Simulation summary

Within DFT-r2SCAN, BaIn2Ni2 [C2/m] is found to have an intensity reflection coefficient at 450 nm of 46 %, an intensity reflection coefficient at 550 nm of 55 %, an intensity reflection coefficient at 633 nm of 58 % and an intensity reflection coefficient at 650 nm of 58 %.

Within DFT-HSE06, M-type hexaferrite LaFe12O19 is found to have a calculated band-gap energy of 0.98 eV.